Calculated properties

AgCuO [Cmme] was studied in PET-OMAD-S (machine-learned potential) (remark: doubtful: the cell and its end members may not have kept one structure), where its excess enthalpy over a mechanical mixture of Pn-3m Cu2O and Pn-3m Ag2O equals -30.46 meV per atom.